First-principles data

1. amorphous In-Ga-Zn oxide (In:Ga:Zn = 3:1:1), In atom (bonded to 6 O; 3.52 Å from the defect) at an O vacancy holding one H (charge -1; as H on metal; the missing O was bonded to 2 In and 2 Zn; nearest metals Zn at 1.7 Å, In at 2.2 Å, Zn at 2.3 Å, In at 2.6 Å and Zn at 3.7 Å): HSE06 on r²SCAN geometries (remark: such values missed their lab check, which had only other elements; a learned potential made the glass; it may ionize in a larger cell; metals trap two of the electrons, and in HSE06 such forms are almost never as stable as charge +1; the sign means little, as η is near 1) quadrupole coupling C_Q of ¹¹⁵In 189 MHz
2. bare Cu(100) surface, reaction CoCp(CO)2 → Co(C5H5)(CO)* + CO* (dissociative adsorption), A = 1.01 nm² per surface cell: rev-vdW-DF2//r²SCAN+rVV10 (remark: not checked against measurements) reaction energy (from the separated reactants to the product) -1.39 eV
3. monoclinic hafnium oxide (P21/c, #14), copper at an interstitial site next to a strontium atom occupying a hafnium lattice site, charge +2, spin 1/2, about C1 symmetry, nucleus: O with 1 O at 2.09 Å and 4 Hf at 2.15 to 2.45 Å, 2.09 Å from the atom with the most spin: r²SCAN on HSE06 geometries (remark: in a test radical the isotropic part was over 25% off the all-electron value) isotropic ¹⁷O hyperfine coupling a -91.3 MHz, axial ¹⁷O hyperfine coupling b (A∥ = a + 2b) -64.6 MHz
4. amorphous gallium zinc oxide with an atomic Ga:Zn ratio of 1:5, O atom (bonded to 1 Ga and 3 Zn; 2.83 Å from the defect) at interstitial H (charge -1; as H on metal; nearest metals Zn at 1.6 Å, Zn at 1.7 Å, Ga at 3.3 Å, Zn at 3.4 Å and Zn at 3.5 Å): DFT (r2SCAN) (remark: such values missed their lab check; a learned potential made the glass; usually not the lowest form at this charge; includes a lasting rearrangement of the glass) quadrupole coupling C_Q of ¹⁷O -2.93 MHz, field-gradient asymmetry η 0.87
5. otherwise H-covered Si0.25Ge0.75(001)-2×1, strained to the lattice of Si (−3.0%), reaction Ge2H6(g) → GeH3* + GeH3* (dissociative adsorption) at the two atoms of one dimer (bare Si and bare Si), 2.36 nm² cell: HSE06-D3(BJ)//r²SCAN+rVV10 with a ωB97M-V cluster correction (remark: r2SCAN+rVV10 missed its lab check on barriers; a lower path may exist; one random arrangement of the alloy) activation barrier (from the adsorbed state) 0.61 eV, transition-state energy (relative to the separated reactants) -0.06 eV, reverse barrier 2.71 eV, overall barrier (largest rise from any state to a later one) 0.61 eV
6. Si(OEt)4 adsorbed on a free monolayer of WS2, coverage 0.72 per nm², intact: rev-vdW-DF2//r²SCAN+rVV10 (remark: not checked against measurements) adsorption energy (negative if bound) -0.70 eV
7. rutile titanium dioxide, mercury atom occupying a titanium lattice site, spin state with total moment 0 μB for defect charge 0 and 1 μB for defect charge -1, metastable form of the defect at charge 0: HISS (remark: one charge is never the lowest (negative U); depends on the cell's size; such values missed their lab check) vertical emission energy if radiative (electron capture at charge 0) 1.76 eV, vertical photoionization energy (electron release from charge -1) 4.05 eV
8. amorphous Ga-Zn oxide (Ga:Zn = 1:2), O atom (bonded to 4 Zn; 3.39 Å from the defect) at an O vacancy (charge 0; the missing O was bonded to 1 Ga and 2 Zn; nearest metals Zn at 1.6 Å, Zn at 1.6 Å, Ga at 1.6 Å, Zn at 3.3 Å and Zn at 3.4 Å): DFT (r2SCAN) (remark: such values missed their lab check; a learned potential made the glass) quadrupole coupling C_Q of ¹⁷O 1.59 MHz, field-gradient asymmetry η 0.55
9. single adatom of Mo on Al(111) with one quarter of its top-layer sites taken by Cu: r²SCAN+rVV10 (remark: the adatom is metastable, as it's lower once it enters or rearranges the surface; the adatom is partly embedded, or the surface buckles under it; functionals disagree on its spin; the added element's arrangement is assumed) distance to the nearest Cu atom (at its lowest site) 2.46 Å, height above the clean surface's outermost atom (at its lowest site) 0.98 Å, magnitude of its Hirshfeld spin moment (at its lowest site) 1.76 μB
10. the gas-phase protolysis B(CH3)3 + CH3CH2OH → B(CH3)2(OCH2CH3) + CH4: transition-state theory with Eckart tunneling on PW6B95-D3(BJ)//ωB97X-D3(BJ) (remark: the same calculation in ωB97M-V missed its lab check on rates) log10 of the rate constant in cm³ molecule⁻¹ s⁻¹ (100 °C, high-pressure limit) -26.1, log10 of the rate constant in cm³ molecule⁻¹ s⁻¹ (200 °C, high-pressure limit) -23.9, log10 of the rate constant in cm³ molecule⁻¹ s⁻¹ (300 °C, high-pressure limit) -22.3, log10 of the rate constant in cm³ molecule⁻¹ s⁻¹ (400 °C, high-pressure limit) -21.1
11. the reaction HI* → H* + I* on Ru(0001) precovered with 9.8 CO per nm², 1.02 nm² cell: optB88-vdW//rev-vdW-DF2 (remark: the same calculation in rev-vdW-DF2 missed its lab check on clean surfaces' barriers; the saddle is mainly another motion than the bond's breaking) activation barrier from the adsorbed reactant 0.05 eV, reverse activation barrier from the separately adsorbed products 1.72 eV
12. wurtzite AlN(0001) capacitor with short-circuited Pt(111) electrodes, 8 cation planes thick, fcc Pt strained to fit the film, abrupt single-domain model, with 1 N removed and 1 O added for each outermost cation at its top interface, polarized away from the top interface, planes counted from the interface that the polarization points away from: r²SCAN+rVV10 (remark: not checked against measurements; an electrode reconstructed) mean cation Bader charge in cation plane 1 2.45 e, mean cation Bader charge in cation plane 2 2.40 e, mean cation Bader charge in cation plane 3 2.40 e, mean cation Bader charge in cation plane 4 2.40 e, mean cation Bader charge in cation plane 5 2.40 e, mean cation Bader charge in cation plane 6 2.40 e
13. wurtzite gallium nitride, iron atom occupying a gallium lattice site next to a fluorine atom occupying a nitrogen lattice site, charge +2, spin 5/2, about Cs symmetry, nucleus: F with 1 Fe at 2.10 Å and 3 Ga at 2.21 to 2.31 Å, part of the defect, 2.1 Å from the atom with the most spin: DD-PBE0 on HSE06 geometries isotropic ¹⁹F hyperfine coupling a 62.8 MHz, axial ¹⁹F hyperfine coupling b (A∥ = a + 2b) 15.8 MHz, net spin on the atom (in its Voronoi cell) 0.069 electrons
14. β-Si3N4(0001) (F: 6.0 nm⁻², NH: 6.0 nm⁻²), etch step (*N)2(*NH)SiF + HF(g) + NH3(g) → (*N)(*NH)SiF2 + *NH + NH3(g) (HF breaking the Si-N back bond (to *N), with NH3 as the proton's relay), simulation cell of 1.50 nm²: HSE06-D3(BJ)//r²SCAN+rVV10 (remark: one edge is a state of the slab's back) theoretical gap of the thin slab with its surface states (before the step) 4.98 eV, highest occupied level of the slab (before the step, relative to vacuum) -6.93 eV, lowest unoccupied level of the slab (before the step, relative to vacuum) -1.95 eV
15. Si2Cl6* → SiCl2SiCl3* + Cl* on Co/Si-terminated CoSi(100) with 1.3 iPr-amd per nm², 1.56 nm² cell, iPr-amd: N,N'-diisopropylacetamidinate: optB88-vdW//rev-vdW-DF2 (remark: the same calculation in rev-vdW-DF2 missed its lab check on clean surfaces' barriers; the clean surface's cell may differ in width) energy of the transition state less that on the clean surface, both relative to the gas 0.15 eV
16. non-crystalline In–Ga–Zn oxide with [In]:[Ga]:[Zn] = 1:1:2, O atom (bonded to 1 In, 1 Ga and 3 Zn; to 1 In, 1 Ga and 2 Zn without the defect; 3.19 Å from the defect) at an O vacancy (charge +2; the missing O was bonded to 4 In; nearest metals In at 2.3 Å, In at 2.4 Å, In at 2.4 Å, Zn at 2.8 Å and In at 3.3 Å): DFT (r2SCAN) (remark: not checked against measurements; a learned potential made the glass; includes a lasting rearrangement of the glass; without the cell's charged background, about 0.2 eV higher per unit of positive charge; with the core hole its sign may differ) initial-state O 1s binding-energy shift (relative to its element's mean in the defect-free film) 0.37 eV, initial-state O 1s binding-energy shift (relative to the same atom without the defect) 0.20 eV